{"compound": "ScLa4SbSe2", "space_group": "P2/m", "method": "DFT-r2SCAN", "mean density of states in a window of roughly ±0.2 eV centred on E_F [states/eV per atom]": 0.917, "Voigt–Reuss–Hill shear modulus [GPa]": 20.35, "Hill Young's modulus E_H [GPa]": 53.84, "Hill-averaged Poisson ratio": 0.323, "v_L (polycrystal) [km s⁻¹]": 3.650, "transverse acoustic velocity v_T in polycrystalline form [km s⁻¹]": 1.867}
{"compound": "AlGa2InP2N2", "space_group": "P2", "system": "ε_[010] = -1%, uniaxial", "method": "DFT-r2SCAN", "longest P–neighbour distance in the first coordination sphere [angstrom]": 2.428, "average strain perpendicular to the loading direction [%]": 0.336}
{"compound": "NiIr7", "space_group": "Fm-3m", "method": "SCAN+rVV10", "mean density of states in a window of roughly ±0.2 eV centred on E_F [states/eV per atom]": 0.759, "spin polarisation in the vicinity of the Fermi level [%]": -4.99, "maximum atom-resolved spin moment [μB]": 1.136}
{"compound": "VWTa2Te8", "space_group": "P3m1", "method": "r2SCAN+rVV10", "remark": "doubtful", "mean density of states in a window of roughly ±0.4 eV centred on E_F [states/eV per atom]": 0.457, "spin polarisation in the vicinity of the Fermi level [%]": 8.97}
{"compound": "Al5Sb3Te3", "space_group": "Pmm2", "method": "PET-OMat-S+D3(BJ) (machine-learned potential)", "lowest ω_opt(Γ) (< 0 if imaginary) [cm⁻¹]": 35.05}
{"compound": "HfSb", "space_group": "P4/nmm", "method": "DFT-PBEsol", "volume per atom [Å^3/atom]": 22.3}
{"compound": "Sc4AsSe4", "space_group": "C2/m", "system": "with the lattice vectors of Sc4AsTe4", "method": "DFT-PBEsol", "bulk modulus K [GPa]": 29}
{"compound": "Al2GeS", "space_group": "I-42d", "system": "at a pressure of 4 GPa", "method": "B1WC", "calculated lowest direct band-gap energy E_dir [eV]": 2.211, "median energy of optical transitions [eV]": 4.872}
{"compound": "VSiP", "space_group": "P4/nmm", "method": "DFT-PBEsol", "elastic stiffness c33 [GPa]": 433.4, "elastic stiffness c44 [GPa]": 95.41, "Hill-averaged Poisson ratio": 0.208, "v_L (polycrystal) [km s⁻¹]": 8.657, "transverse acoustic velocity v_T in polycrystalline form [km s⁻¹]": 5.257, "θ_D from elastic constants [K]": 736.0}
{"compound": "CBr3F", "space_group": "Pnma", "system": "at a pressure of 6 GPa", "method": "HSE06+D3(BJ)", "remark": "doubtful", "reciprocal of the direction-averaged inverse hole effective mass [m₀]": 1.400}
{"compound": "Pb2Ag2La", "space_group": "I4/mmm", "method": "LAK", "remark": "doubtful: it includes the strain energy of another functional's geometry", "formation energy per atom [eV atom⁻¹]": -0.17}
{"compound": "Ga2B2As3Sb", "space_group": "P3m1", "system": "(10-10)-plane biaxial strain: -2%", "method": "DFT-HSE06", "mean density of states in a window of roughly ±0.2 eV centred on E_F [states/eV per atom]": 0.112, "strain-induced change in total energy [meV per atom]": 8.483, "mean in-plane stress σ_∥ (positive = tensile) [GPa]": -4.133}